Computed values

According to VASP (PBEsol with hybrid band edges), SnSe, doped with 10^18.5 cm⁻³ Na, grown at 300 °C with anion share 1 and 10^−2 bar of hydrogen, annealed at 250 °C has a log10 hole carrier concentration (cm-3) of 18.51, a base-10 logarithm of the equilibrium solubility in cm⁻³ of 19.42 and a supersaturation Δμ of -0.217 eV.
At the r²SCAN level, NdNi₂Sn₂ in I4/mmm shows an E_form of -0.5 eV/atom.
At the r²SCAN level, ZnInAlO₄ in P2/m shows a ρ of 5.75 g/cm³, a formation energy ΔE_cp relative to the most competing phases of 46 meV/atom and a cohesive energy of 4.99 eV/atom.
According to PET-OMat corrected by r2SCAN, by classical dynamics, Ca₂NdNbO₆ in R3 (element: O, temperature: 1200, vacancies: 2) has a log₁₀ of the oxygen self-diffusion coefficient (or its upper limit) from molecular dynamics with a DFT-corrected interatomic potential at 1200 K with 2% of O sites vacant of -6.37 cm²/s and a log O-ion conductivity (or upper bound) at 1200 K with 2% O vacancies of -1.22 log₁₀ of S/cm.
According to r2SCAN broken-symmetry total energies, the NV⁻ center in diamond with 3.55% ¹³C under (−1.8, −1.8, −1.8)% strain has an energy of the singlet state above the triplet of 0.30 eV.
According to r²SCAN, Lu₂CoGa₈ in P4/mmm has a ρ of 8.61 g/cm³, a formation energy ΔE_cp relative to the most competing phases of -2 meV/atom, a cohesive energy of 3.74 eV/atom and a DOS at the Fermi level of 0.35 per eV per atom.
At the r²SCAN level, La2PtGe in R-3m shows a volume per atom of 29 Å3/atom.
At the r²SCAN level, CaCo₂Al₄Si₃(011̄2) in P3̄m1 (no spin) shows a surface energy of 1.2 J m-2.